Formula & Space group & Method & Cell length a [Å] & Cell parameter along the b axis [Å] & c lattice constant [Å] & Crystal density [g/cm3] & avg. NN distance r$_{NN}$ [Å] & Conventional unit-cell parameter β [°] \\
\hline
monoclinic VSnSe$_4$ & P2/m & PBE+D3(BJ) & 5.675 & 3.564 & 6.632 & 6.013 & 2.541 & 91.57 \\